Calculated properties

Crystal, System, Method, Remark, Result
non-crystalline In-Zn oxide of metal composition In:Zn = 5:1, "O atom (bonded to 3 In and 1 Zn at 2.02 to 2.21 Å), non-defective cell, melt-quench realization 7", r2SCAN with semicore states, such values missed their lab check; a learned potential made the glass, ¹⁷O quadrupole coupling C_Q (eQV_zz/h) 1.90 MHz
non-crystalline In–Ga–Zn oxide with [In]:[Ga]:[Zn] = 2:3:1, "O atom (bonded to 4 In at 2.14 to 2.36 Å), non-defective cell, melt-quench realization 4", LAK on r2SCAN geometries, "such values missed their lab check; a learned potential made the glass; the sign means little, as η is near 1", ¹⁷O quadrupole coupling C_Q (eQV_zz/h) 2.32 MHz
non-crystalline In–Ga–Zn oxide with [In]:[Ga]:[Zn] = 2:1:2, "O atom (bonded to 1 In, 1 Ga and 2 Zn; 3.38 Å from the defect) at an O vacancy (charge +2; the missing O was bonded to 2 In and 1 Zn; nearest metals In at 2.3 Å, Zn at 2.6 Å, Zn at 2.8 Å, In at 2.9 Å and Zn at 3.2 Å)", r²SCAN, such values missed their lab check; a learned potential made the glass, ¹⁷O quadrupole coupling C_Q (eQV_zz/h) 2.22 MHz; asymmetry ηQ of the quadrupole coupling tensor 0.50
non-crystalline In-Ga oxide of metal composition In:Ga = 1:5, "O atom (bonded to 1 In and 2 Ga; 2.37 Å from the defect) at an O vacancy holding one H (charge +1; as H on metal; the missing O was bonded to 3 Ga; nearest metals Ga at 1.5 Å, Ga at 1.9 Å, Ga at 3.4 Å, Ga at 3.6 Å and Ga at 3.6 Å)", LAK on r2SCAN geometries, such values missed their lab check; a learned potential made the glass; includes a lasting rearrangement of the glass, ¹⁷O quadrupole coupling C_Q (eQV_zz/h) 4.04 MHz
non-crystalline In-Zn oxide of metal composition In:Zn = 2:1, "O atom (bonded to 2 In and 2 Zn; 3.10 Å from the defect) at an O vacancy (charge +2; the missing O was bonded to 1 In and 3 Zn; nearest metals Zn at 1.9 Å, Zn at 2.3 Å, Zn at 2.4 Å, In at 2.5 Å and In at 3.3 Å)", HSE06 on r2SCAN geometries, such values missed their lab check; a learned potential made the glass, ¹⁷O quadrupole coupling C_Q (eQV_zz/h) 1.60 MHz
non-crystalline In-Zn oxide of metal composition In:Zn = 1:2, "O atom (bonded to 2 In and 2 Zn; 3.29 Å from the defect) at interstitial H (charge +1; as a hydroxyl; nearest metals Zn at 2.4 Å, Zn at 2.5 Å, In at 2.7 Å, In at 2.7 Å and Zn at 3.0 Å)", LAK on r2SCAN geometries, such values missed their lab check; a learned potential made the glass, ¹⁷O quadrupole coupling C_Q (eQV_zz/h) -1.74 MHz
non-crystalline In–Ga–Zn oxide with [In]:[Ga]:[Zn] = 4:1:1, "O atom (bonded to 3 In and 1 Zn at 1.94 to 2.22 Å), non-defective cell, melt-quench realization 5", r2SCAN with semicore states, "such values missed their lab check; a learned potential made the glass; the sign means little, as η is near 1", ¹⁷O quadrupole coupling C_Q (eQV_zz/h) 1.36 MHz
non-crystalline In–Ga–Zn oxide with [In]:[Ga]:[Zn] = 1:3:6, "O atom (bonded to 4 Zn at 1.93 to 2.07 Å), non-defective cell, melt-quench realization 8", LAK on r2SCAN geometries, such values missed their lab check; a learned potential made the glass, ¹⁷O quadrupole coupling C_Q (eQV_zz/h) 1.03 MHz
non-crystalline Ga-Zn oxide of metal composition Ga:Zn = 2:1, "O atom (bonded to 1 Ga and 2 Zn; 3.79 Å from the defect) at an O vacancy holding two H (charge 0; as two H on metals; the missing O was bonded to 3 Ga; nearest metals Ga at 1.8 Å, Ga at 2.1 Å, Ga at 2.2 Å, Zn at 3.4 Å and Ga at 3.5 Å)", r²SCAN, such values missed their lab check; a learned potential made the glass, ¹⁷O quadrupole coupling C_Q (eQV_zz/h) 5.70 MHz; asymmetry ηQ of the quadrupole coupling tensor 0.62
non-crystalline In–Ga–Zn oxide with [In]:[Ga]:[Zn] = 1:4:1, "O atom (bonded to 1 In and 2 Ga; 3.49 Å from the defect) (the lower in coupling of 2 such) at interstitial H (charge -1; as a hydroxyl; nearest metals Ga at 2.3 Å, Ga at 2.5 Å, Ga at 2.5 Å, Ga at 2.9 Å and In at 3.3 Å)", LAK on r2SCAN geometries, "such values missed their lab check; a learned potential made the glass; metals trap two of the electrons, and in HSE06 such forms are almost never as stable as charge +1; includes a lasting rearrangement of the glass", ¹⁷O quadrupole coupling C_Q (eQV_zz/h) 4.25 MHz
non-crystalline Ga-Zn oxide of metal composition Ga:Zn = 5:1, "O atom (bonded to 3 Ga; 3.11 Å from the defect) at an O vacancy holding two H (charge 0; as two H on metals; the missing O was bonded to 2 Ga and 1 Zn; nearest metals Ga at 1.7 Å, Ga at 1.9 Å, Zn at 2.0 Å, Ga at 3.0 Å and Ga at 3.2 Å)", HSE06 on r2SCAN geometries, such values missed their lab check; a learned potential made the glass, ¹⁷O quadrupole coupling C_Q (eQV_zz/h) 4.38 MHz
amorphous In-Ga-Zn oxide (In:Ga:Zn = 2:1:3), "O atom (bonded to 1 In and 2 Zn; 3.71 Å from the defect) at interstitial H (charge -1; as a hydroxyl; nearest metals Zn at 2.4 Å, Ga at 2.4 Å, Zn at 2.4 Å, Zn at 2.7 Å and Ga at 3.1 Å)", r²SCAN, "such values missed their lab check; a learned potential made the glass; it may ionize in a larger cell; metals trap two of the electrons, and in HSE06 such forms are almost never as stable as charge +1", ¹⁷O quadrupole coupling C_Q (eQV_zz/h) 5.26 MHz; asymmetry ηQ of the quadrupole coupling tensor 0.58
non-crystalline In–Ga–Zn oxide with [In]:[Ga]:[Zn] = 5:1:6, "O atom (bonded to 4 Zn at 1.89 to 2.04 Å), non-defective cell, melt-quench realization 7", r2SCAN with semicore states, such values missed their lab check; a learned potential made the glass, ¹⁷O quadrupole coupling C_Q (eQV_zz/h) 1.70 MHz
amorphous InGaZnO4 of low density (5.24 g/cm³), "O atom (bonded to 4 In; 3.48 Å from the defect) at interstitial H (charge -1; as a hydroxyl; nearest metals Zn at 2.6 Å, In at 2.7 Å, Ga at 3.4 Å, Ga at 3.5 Å and Zn at 3.6 Å)", HSE06 on r2SCAN geometries, "such values missed their lab check; a learned potential made the glass; metals trap two of the electrons, and in HSE06 such forms are almost never as stable as charge +1; includes a lasting rearrangement of the glass", ¹⁷O quadrupole coupling C_Q (eQV_zz/h) 2.44 MHz
amorphous Ga2O3, "O atom (bonded to 3 Ga; 3.97 Å from the defect) (the lower in coupling of 2 such) at interstitial H (charge -1; as a hydroxyl; nearest metals Ga at 2.4 Å, Ga at 2.6 Å, Ga at 2.6 Å, Ga at 2.7 Å and Ga at 2.8 Å)", LAK on r2SCAN geometries, such values missed their lab check; a learned potential made the glass; metals trap two of the electrons; includes a lasting rearrangement of the glass, ¹⁷O quadrupole coupling C_Q (eQV_zz/h) 4.65 MHz
amorphous In-Ga-Zn oxide (In:Ga:Zn = 10:1:1), "O atom (bonded to 3 In; 3.18 Å from the defect) at an O vacancy holding one H (charge +1; as H on metal; the missing O was bonded to 1 In, 1 Ga and 1 Zn; nearest metals Ga at 1.8 Å, Zn at 2.0 Å, In at 2.2 Å, In at 3.3 Å and In at 3.7 Å)", HSE06 on r2SCAN geometries, "such values missed their lab check; a learned potential made the glass; the structure isn't a minimum in HSE06; the sign means little, as η is near 1", ¹⁷O quadrupole coupling C_Q (eQV_zz/h) 4.66 MHz
amorphous In-Ga-Zn oxide (In:Ga:Zn = 1:1:2), "O atom (bonded to 2 In and 2 Zn; to 2 In and 1 Zn without the defect; 2.41 Å from the defect) at interstitial H (charge -1; as H on metal; nearest metals Ga at 1.7 Å, Zn at 2.2 Å, In at 2.2 Å, Zn at 2.8 Å and In at 3.1 Å)", LAK on r2SCAN geometries, such values missed their lab check; a learned potential made the glass; usually not the lowest form at this charge, ¹⁷O quadrupole coupling C_Q (eQV_zz/h) 3.40 MHz
amorphous In-Ga-Zn oxide (In:Ga:Zn = 1:2:1), "O atom (bonded to 1 In, 2 Ga and 1 Zn; 3.22 Å from the defect) at interstitial H (charge -1; as a hydroxyl; nearest metals Ga at 2.4 Å, Ga at 2.4 Å, In at 2.8 Å, Ga at 2.9 Å and Ga at 3.0 Å)", LAK on r2SCAN geometries, "such values missed their lab check; a learned potential made the glass; it may ionize in a larger cell; metals trap two of the electrons, and in HSE06 such forms are almost never as stable as charge +1; includes a lasting rearrangement of the glass", ¹⁷O quadrupole coupling C_Q (eQV_zz/h) 2.16 MHz
amorphous In-Ga oxide (In:Ga = 2:1), "O atom (bonded to 2 In and 2 Ga; 2.91 Å from the defect) at an O vacancy holding two H (charge 0; as two H on metals; the missing O was bonded to 1 In and 2 Ga; nearest metals Ga at 1.9 Å, Ga at 2.0 Å, In at 2.5 Å, In at 3.1 Å and In at 3.3 Å)", HSE06 on r2SCAN geometries, such values missed their lab check; a learned potential made the glass, ¹⁷O quadrupole coupling C_Q (eQV_zz/h) 1.28 MHz
non-crystalline In-Ga oxide of metal composition In:Ga = 1:1, "O atom (bonded to 2 In and 1 Ga; 3.15 Å from the defect) at an O vacancy holding one H (charge -1; as H on metal; the missing O was bonded to 3 In and 1 Ga; nearest metals Ga at 1.5 Å, In at 2.4 Å, In at 2.4 Å, In at 2.5 Å and Ga at 3.6 Å)", LAK on r2SCAN geometries, "such values missed their lab check; a learned potential made the glass; it may ionize in a larger cell; metals trap two of the electrons, and in HSE06 such forms are almost never as stable as charge +1", ¹⁷O quadrupole coupling C_Q (eQV_zz/h) 5.38 MHz
non-crystalline In-Ga oxide of metal composition In:Ga = 3:1, "O atom (bonded to 2 In and 1 Ga; to 2 In and 2 Ga without the defect; 3.59 Å from the defect) at interstitial H (charge -1; as a hydroxyl; nearest metals Ga at 2.4 Å, In at 2.6 Å, In at 2.7 Å, In at 2.8 Å and In at 2.9 Å)", HSE06 on r2SCAN geometries, "such values missed their lab check; a learned potential made the glass; metals trap two of the electrons, and in HSE06 such forms are almost never as stable as charge +1; includes a lasting rearrangement of the glass", ¹⁷O quadrupole coupling C_Q (eQV_zz/h) 3.93 MHz
non-crystalline In–Ga–Zn oxide with [In]:[Ga]:[Zn] = 3:2:1, "O atom (bonded to 2 In and 1 Ga; 3.56 Å from the defect) at interstitial H (charge -1; as a hydroxyl; nearest metals In at 2.6 Å, In at 2.6 Å, Ga at 2.7 Å, In at 2.7 Å and Ga at 3.0 Å)", HSE06 on r2SCAN geometries, "such values missed their lab check; a learned potential made the glass; it may ionize in a larger cell; metals trap two of the electrons, and in HSE06 such forms are almost never as stable as charge +1", ¹⁷O quadrupole coupling C_Q (eQV_zz/h) 4.80 MHz
non-crystalline Ga-Zn oxide of metal composition Ga:Zn = 1:5, "O atom (bonded to 4 Zn at 1.94 to 2.03 Å), non-defective cell, melt-quench realization 4", r2SCAN with semicore states, such values missed their lab check; a learned potential made the glass, ¹⁷O quadrupole coupling C_Q (eQV_zz/h) -2.54 MHz
non-crystalline In-Zn oxide of metal composition In:Zn = 1:5, "O atom (of a hydroxyl; neighbours Zn at 1.94 Å (which has 4 O), Zn at 2.03 Å (4 O), Zn at 2.26 Å (4 O); H at 0.983 Å; 0.98 Å from the defect) at interstitial H (charge +1; as a hydroxyl; nearest metals Zn at 2.2 Å, Zn at 2.4 Å, Zn at 2.4 Å, Zn at 2.7 Å and In at 2.7 Å)", HSE06 on r2SCAN geometries, "such values missed their lab check; a learned potential made the glass; includes a lasting rearrangement of the glass; the sign means little, as η is near 1", ¹⁷O quadrupole coupling C_Q (eQV_zz/h) 4.67 MHz; asymmetry ηQ of the quadrupole coupling tensor 0.83